DFT results

## hcp Au (No. 194), (11-20) face, t_film = 4.3 Å
r²SCAN results
remark: doubtful: the k-mesh, or the interpolation on it, may be too coarse
workfunction: 5.28 eV
measured: Au (fcc (A1), Fm-3m): work function = 4.9 eV

## Cr-Ni compound CrNi4 (No. 87)
mBEEF results
DOS near E_F (about ±0.2 eV): 1.176 states/eV per atom